Calculations on F-43m 3C-SiC with In impurities filling 6.25% of the C sites (N_In = 3.0×10²¹ cm⁻³) (periodic dopants in charge state q = 0, undoped lattice parameters from r2SCAN, w/o SOC) with LAK on r2SCAN geometries (remark: not checked against measurements; the valence band edge is ill-defined) yield a calculated mean energy of the lowest minority-spin impurity band in the gap above the valence band edge of 1.39 eV, a calculated E_min(IB, minority spin) − E_VBM for the lowest in-gap impurity band of 1.18 eV, a calculated E_top − E_VBM of the lowest minority-spin in-gap impurity band of 1.88 eV, a filling of the lowest minority-spin impurity-derived band between the VBM and CBM of 99 %, a localization on In of the lowest minority-spin impurity band in the gap of 30 % and a contribution from atoms neighbouring the In impurity to the lowest-lying minority-spin defect band in the gap of 28 %.